Calculated properties

Compound & Case & Method & Remark & Calculated bandgap [eV] \\
\hline
AbA-BcB-stacked parallel H-MoTe2 bilayer & at 0.5 GPa vertical pressure, sites listed from the bottom up, capitals for anions & optB86b-vdW & not checked against measurements & 1.0 \\